Simulation summary

Crystal; Theory; Remark; Relative energy of substitutional Si, referenced to the most stable Si state there [eV]; Energy difference between the substitutional Si–vacancy pair on Al sites and the most stable state of Si there [eV]; Interstitial or interstitialcy Si defect energy, with the most stable Si state there as zero [eV]
Si diffusion along the Σ5 (001) twist grain boundary in fcc Al; PBEsol; the same calculation in r2SCAN missed its lab check; 0.00; 0.55; 0.68